Within WC, PdCu$_4$O$_8$ in F$\bar{4}$3m, cubic (remark: doubtful: it includes the strain energy of another functional's geometry) is found to have an alloy formation enthalpy from the F$\bar{4}$3m parent compounds Cu$_5$O$_8$ and Pd$_5$O$_8$ of 99.92 meV per atom.
Within GGA-PBEsol, Cu2Pd3O8 in Imm2 (remark: doubtful: the cell and its end members may not have kept one structure) is found to have an alloy formation enthalpy from the F$\bar{4}$3m parent compounds Cu$_5$O$_8$ and Pd$_5$O$_8$ of -55.93 meV per atom.